Simulation summary

compound	system	theory	remark	C_Q(²H) [MHz]	η (EFG)
low-density amorphous InGaZnO4 (5.24 g/cm³)	H atom (neighbours Ga at 1.57 Å (which has 3 O); nearest O at 2.76 and 2.80 Å) at an O vacancy holding one H (charge +1; as H on metal; the missing O was bonded to 2 Ga and 1 Zn; nearest metals Ga at 1.9 Å, Zn at 2.7 Å, Ga at 3.1 Å, Zn at 3.2 Å and Ga at 3.3 Å)	HSE06 on r²SCAN geometries	such values missed their lab check, which had only other elements; a learned potential made the glass	0.075	0.04